H in an interstitial position neighboring F in an interstitial position in bixbyite In2O3 (space group Ia-3) (N↑ − N↓ equivalent to 1 μB at q = +1 and 0 μB at q = 0) was studied in DD-r2SCAN, where its configuration coordinate displacement ΔQ for the +1/0 transition equals 3.26 amu^½ Å and its ΔR_max between charge states +1 and 0 equals 0.19 Å.

N on O's site in monoclinic ZrO2 (space group P21/c) (on the O site with 3 Zr neighbours at a mean 2.09 Å, net spin 0 μB at charge +5 and 1 μB at charge +4) was studied in DFT (r2SCAN) (remark: it has rearranged away from the named sites), where its configuration coordinate displacement ΔQ for the +5/+4 transition equals 2.16 amu^½ Å and its ΔR_max between charge states +5 and +4 equals 0.24 Å.